{"compound": "monoclinic Ba2Ru2P2N", "space_group": "C2/m, No. 12", "method": "DFT (r2SCAN)", "Im ε_inter at ħω = 0.5 eV": 37, "Im ε_inter at ħω = 0.75 eV": 27, "Im ε_inter at ħω = 1 eV": 21, "Im ε_inter at ħω = 1.25 eV": 19, "Im ε_inter at ħω = 1.5 eV": 15, "Im ε_inter at ħω = 2 eV": 11}